r²SCAN predicts that Ag2CoV2S6 in C2/m has a band gap pressure coefficient of 25.4 meV/GPa, a theoretical derivative of the band gap with respect to ln V of -1.40 eV, a d ln μ/d ln V of the magnetic moment μ of 0.32 and an inverse volume compressibility of 55.2 GPa.